{"compound": "Si(100)-(2×1):OH,H (1 OH + 1 H per dimer, all OH on one side of the row)", "system": "reaction O-H* + BCl3 → O-BCl2* + HCl (first ligand exchange), lateral cell size 1.18 nm²", "method": "HSE06-D3(BJ)//r²SCAN+rVV10", "remark": "not checked against measurements", "initial-state adsorption energy ΔE_ads (negative if energetically favourable) [eV]": -1.12, "E(separated products) − E(separated reactants) [eV]": -0.73, "ΔE_rxn from separated reactants to products still adsorbed on the surface [eV]": -0.95, "energy required to desorb the gaseous product [eV]": 0.22}
{"compound": "SiO₂(0001) (α-quartz) with a surface hydroxyl density of 9.7 nm⁻² in the form of geminal silanols", "system": "etch step (*O)2SiF2 + HCl(g) → (*O)SiClF2 + *OH (HCl breaking the Si-O back bond), A = 1.44 nm² per surface cell", "method": "HSE06-D3(BJ)//r²SCAN+rVV10", "remark": "not checked against measurements", "initial-state adsorption energy E_ads (negative values indicate binding) [eV]": -0.52, "energy of the product relative to the separated reactants [eV]": 0.71, "reaction energy relative to the separated reactants, at the most favorable site found [eV]": 0.21}